DFT results

[transition-state theory on rev-vdW-DF2//r2SCAN+rVV10 (no better than guessing on published processes)] bare Mo(110) versus methylated amorphous SiO₂ (a model of SiOCH), with 2.8 Si-CH₃ and 1.4 OH per nm², initial uptake of bis(ethylcyclopentadienyl)ruthenium after the inhibitor acetic acid (100 Pa; a layer with a one-molecule gap in each cell wherever it stays, which leaves SiOCH with none), precursor gas at 10 Pa (remark: this method missed its lab check on sticking probabilities; first steps on ideal surfaces, not a film's selectivity; one patch of a glass that a learned potential made; the limits are for a further step that takes 1 s or no time; the slab may have a lower form; this approach missed its lab check on selectivity; uptake on SiOCH may be too high): lower bound on log10(r_uptake on Mo(110) / r_uptake on SiOCH) at 150 °C = 16.2, maximum log10 ratio of uptake rates, Mo(110) over SiOCH, at 150 °C (upper bound) = 19.2